DFT results

Task: estimate the ωB97M-V/SMD//B3LYP-D4 result for the third intermediate in the aqueous cleavage of the Sb-O bond of Sb(OH)2-OSb(OH)2 (a cluster model of the native oxide of a III-V compound of Sb) by F⁻ (3 further explicit waters, etchant at 1 mol/L, associative path; at this point: adduct).
Answer: Sb-O Wiberg bond order (bond to the leaving group) 0.19, intrinsic atomic orbital (IAO) charge on the Sb center 1.56 e, charge of the departing O atom in the intrinsic atomic orbital basis -0.90 e and Sb–F Wiberg index for the newly created bond 0.42

Q: What does r2SCAN ΔSCF on r2SCAN+rVV10 geometries give for a Cl atom (bonded to Ge of the surface) of reacted BCl3 (split into BCl2 (on Ge) and Cl (on Ge)) on unpassivated germanium (100) in the p(2×2) tilted-dimer structure (coverage 0.78 × 10¹⁴ cm⁻²) (remark: not checked against measurements; other products may be lower)?
A: The Cl 2p3/2 CLS vs. B-bonded Cl in gas-phase BCl3 is -3.79 eV, the Cl 2p3/2 XPS shift due to initial-state effects, relative to B-bound Cl in BCl3 vapor is -1.23 eV and the final-state contribution to the Cl 2p3/2 core-level shift relative to Cl bonded to B in gas-phase BCl3 is -2.56 eV.

Q: What does DFT-r2SCAN give for an O atom (bonded to 3 Ga; to 2 Ga without the defect; 3.64 Å from the defect) at interstitial H (charge -1; as a hydroxyl; nearest metals Ga at 2.5 Å, Ga at 2.6 Å, Zn at 2.6 Å, Ga at 2.8 Å and Zn at 2.9 Å) in InGaZnO4 quenched into the amorphous state at 270 K ps⁻¹ (remark: not checked against measurements; a learned potential made the glass; it may ionize in a larger cell; metals trap two of the electrons, and in HSE06 such forms are almost never as stable as charge +1; without the cell's charged background, about 0.2 eV higher per unit of positive charge; with the core hole its sign may differ)?
A: The O 1s BE shift (initial state only) vs. mean O BE of the defect-free film is 0.24 eV and the O 1s binding energy shift in the initial-state approximation, relative to the same atom without the defect is 0.32 eV.

Q: What does DFT-r2SCAN give for an SnS-type monolayer of GeS (at -2% strain along the armchair axis with the other axis held, relaxed from a polar start) (remark: not checked against measurements)?
A: The in-plane 2D stress along armchair (negative if compressive) is -0.38 N/m and the 2D normal stress along the zigzag axis (tension positive, compression negative) is -0.35 N/m.

Q: What does r2SCAN+rVV10 give for the reaction Hf(NMe2)4 → C8H23HfN4* + H* (by C-H scission; Hf(NMe2)4 = tetrakis(dimethylamido)hafnium) at a full inhibitor layer of iodoethane (bound by EtI → C2H5* + I*; 2.7 per nm²), less one molecule per cell, on clean (111) surface of copper (lateral cell area: 1.48 nm²) (remark: an unconfirmed saddle)?
A: The C–H distance of the forming or breaking bond in the activated complex is 1.77 angstrom, the H–Cu distance of the forming or breaking bond in the activated complex is 1.97 angstrom and the C–Cu distance of the forming or breaking bond in the activated complex is 2.87 angstrom.

Task: estimate the r2SCAN + spin-orbit coupling result for tetragonal SrNi2P2 (space group I4/mmm) (cell and coordinates from the r²SCAN meta-GGA).
Answer: ρλ along the a axis at constant λ 8.36 ×10⁻¹⁶ Ω m², c-axis ρ₀λ figure of merit in the constant-mean-free-path approximation 25.9 ×10⁻¹⁶ Ω m² and resistivity × mean free path (constant MFP, based on direction-averaged conductivity) 10.8 ×10⁻¹⁶ Ω m²

Task: estimate the DFT-r2SCAN result for an O atom (bonded to 2 Ga and 1 Zn; 3.47 Å from the defect) at an O vacancy holding one H (charge -1; as H on metal; the missing O was bonded to 3 Ga; nearest metals Ga at 1.8 Å, Ga at 2.2 Å, Ga at 2.4 Å, Ga at 2.8 Å and Zn at 3.2 Å) in amorphous indium gallium zinc oxide with an atomic ratio of In:Ga:Zn = 1:4:1 (remark: such values missed their lab check; a learned potential made the glass; it may ionize in a larger cell; metals trap two of the electrons, and in HSE06 such forms are almost never as stable as charge +1).
Answer: ¹⁷O QCC (C_Q) 5.06 MHz and asymmetry parameter of the nuclear quadrupole interaction 0.58

Q: What does PBEsol + Landauer transport give for the (203)[010] symmetric tilt grain boundary in C11b MoSi2 (remark: the same calculation in r2SCAN missed its lab check on pure metals' clean boundaries; sensitive to the cell, as the crystal has few channels)?
A: The specific resistance is 14.0 fΩ m², the mean electron reflectivity is 67.4 % and the Landauer conductance divided by cross-sectional area is 0.04801 ×10¹⁵ S/m².